pair of neutral Sn and Hg atoms in vacuum, vs. E$_{cm}$, classical scattering on the repulsive part of V(r), lowest state found
functional: scalar-relativistic CCSD(T)
remark: not checked against measurements
cross section for momentum transfer at an energy of 100 eV: 5.87 Å²
cross section for momentum transfer at an energy of 300 eV: 3.89 Å²

an isolated pair of neutral Ne and Cd atoms, lowest electronic state found, classical scattering by the repulsive part of the potential, by centre-of-mass energy
functional: scalar-relativistic CCSD(T)
remark: not checked against measurements
cross section for momentum transfer at an energy of 100 eV: 3.45 Å²
cross section for momentum transfer at an energy of 300 eV: 1.99 Å²
cross section for momentum transfer at an energy of 1000 eV: 0.980 Å²
cross section for momentum transfer at an energy of 3000 eV: 0.459 Å²

an isolated pair of neutral F and Al atoms, lowest electronic state found, classical scattering by the repulsive part of the potential, by centre-of-mass energy
functional: scalar-relativistic r2SCAN
remark: not checked against measurements
cross section for momentum transfer at an energy of 100 eV: 2.11 Å²
cross section for momentum transfer at an energy of 300 eV: 1.10 Å²
cross section for momentum transfer at an energy of 1000 eV: 0.454 Å²
cross section for momentum transfer at an energy of 3000 eV: 0.180 Å²

pair of neutral Mg and Rb atoms in vacuum, vs. E$_{cm}$, classical scattering on the repulsive part of V(r), lowest state found
functional: scalar-relativistic MP2
remark: not checked against measurements
cross section for momentum transfer at an energy of 100 eV: 3.74 Å²
cross section for momentum transfer at an energy of 300 eV: 2.00 Å²
cross section for momentum transfer at an energy of 1000 eV: 0.973 Å²
cross section for momentum transfer at an energy of 3000 eV: 0.441 Å²

an isolated pair of neutral Ta atoms, lowest electronic state found, classical scattering by the repulsive part of the potential, by centre-of-mass energy
functional: scalar-relativistic PBE0
remark: not checked against measurements
cross section for momentum transfer at an energy of 100 eV: 4.92 Å²
cross section for momentum transfer at an energy of 300 eV: 3.39 Å²
cross section for momentum transfer at an energy of 1000 eV: 2.08 Å²
cross section for momentum transfer at an energy of 3000 eV: 1.24 Å²

pair of neutral Cs and Au atoms in vacuum, vs. E$_{cm}$, classical scattering on the repulsive part of V(r), lowest state found
functional: scalar-relativistic CCSD(T)
remark: not checked against measurements; less sure, as one determinant describes the pair poorly
cross section for momentum transfer at an energy of 1000 eV: 2.32 Å²
cross section for momentum transfer at an energy of 3000 eV: 1.29 Å²

pair of neutral Be and Pt atoms in vacuum, vs. E$_{cm}$, classical scattering on the repulsive part of V(r), lowest state found
functional: scalar-relativistic ωB97M-V
remark: not checked against measurements
cross section for momentum transfer at an energy of 100 eV: 2.41 Å²
cross section for momentum transfer at an energy of 300 eV: 1.37 Å²
cross section for momentum transfer at an energy of 1000 eV: 0.645 Å²
cross section for momentum transfer at an energy of 3000 eV: 0.286 Å²

an isolated pair of neutral K and Tc atoms, lowest electronic state found, classical scattering by the repulsive part of the potential, by centre-of-mass energy
functional: scalar-relativistic CCSD(T)
remark: not checked against measurements; less sure, as one determinant describes the pair poorly
cross section for momentum transfer at an energy of 100 eV: 3.99 Å²
cross section for momentum transfer at an energy of 300 eV: 2.43 Å²
cross section for momentum transfer at an energy of 1000 eV: 1.29 Å²
cross section for momentum transfer at an energy of 3000 eV: 0.631 Å²

pair of neutral Al and Sr atoms in vacuum, vs. E$_{cm}$, classical scattering on the repulsive part of V(r), lowest state found
functional: scalar-relativistic Hartree-Fock
remark: not checked against measurements
cross section for momentum transfer at an energy of 100 eV: 4.05 Å²
cross section for momentum transfer at an energy of 300 eV: 2.17 Å²
cross section for momentum transfer at an energy of 1000 eV: 1.03 Å²
cross section for momentum transfer at an energy of 3000 eV: 0.475 Å²

pair of neutral S and Xe atoms in vacuum, vs. E$_{cm}$, classical scattering on the repulsive part of V(r), lowest state found
functional: scalar-relativistic Hartree-Fock
remark: not checked against measurements
cross section for momentum transfer at an energy of 100 eV: 4.81 Å²
cross section for momentum transfer at an energy of 300 eV: 2.83 Å²
cross section for momentum transfer at an energy of 1000 eV: 1.39 Å²
cross section for momentum transfer at an energy of 3000 eV: 0.658 Å²

pair of neutral H and Bi atoms in vacuum, vs. E$_{cm}$, classical scattering on the repulsive part of V(r), lowest state found
functional: scalar-relativistic PBE0
remark: not checked against measurements
cross section for momentum transfer at an energy of 100 eV: 1.34 Å²
cross section for momentum transfer at an energy of 300 eV: 0.648 Å²
cross section for momentum transfer at an energy of 1000 eV: 0.250 Å²
cross section for momentum transfer at an energy of 3000 eV: 0.0907 Å²

an isolated pair of neutral Sr and Y atoms, lowest electronic state found, classical scattering by the repulsive part of the potential, by centre-of-mass energy
functional: scalar-relativistic LDA
remark: not checked against measurements
cross section for momentum transfer at an energy of 100 eV: 5.10 Å²
cross section for momentum transfer at an energy of 300 eV: 3.11 Å²
cross section for momentum transfer at an energy of 1000 eV: 1.61 Å²
cross section for momentum transfer at an energy of 3000 eV: 0.838 Å²

pair of neutral B and Cs atoms in vacuum, vs. E$_{cm}$, classical scattering on the repulsive part of V(r), lowest state found
functional: scalar-relativistic LDA
remark: not checked against measurements; the basis may hold a barely bound electron too tightly
cross section for momentum transfer at an energy of 1000 eV: 0.735 Å²
cross section for momentum transfer at an energy of 3000 eV: 0.307 Å²

an isolated pair of neutral H and Al atoms, lowest electronic state found, classical scattering by the repulsive part of the potential, by centre-of-mass energy
functional: scalar-relativistic MP2
remark: not checked against measurements
cross section for momentum transfer at an energy of 100 eV: 0.643 Å²
cross section for momentum transfer at an energy of 300 eV: 0.226 Å²
cross section for momentum transfer at an energy of 1000 eV: 0.0631 Å²

an isolated pair of neutral Ne and Lu atoms, lowest electronic state found, classical scattering by the repulsive part of the potential, by centre-of-mass energy
functional: scalar-relativistic Hartree-Fock
remark: not checked against measurements
cross section for momentum transfer at an energy of 100 eV: 3.30 Å²
cross section for momentum transfer at an energy of 300 eV: 1.92 Å²
cross section for momentum transfer at an energy of 1000 eV: 1.01 Å²
cross section for momentum transfer at an energy of 3000 eV: 0.500 Å²

pair of neutral Sc and Se atoms in vacuum, vs. E$_{cm}$, classical scattering on the repulsive part of V(r), lowest state found
functional: scalar-relativistic Hartree-Fock
remark: not checked against measurements
cross section for momentum transfer at an energy of 100 eV: 4.10 Å²
cross section for momentum transfer at an energy of 300 eV: 2.41 Å²
cross section for momentum transfer at an energy of 1000 eV: 1.17 Å²
cross section for momentum transfer at an energy of 3000 eV: 0.579 Å²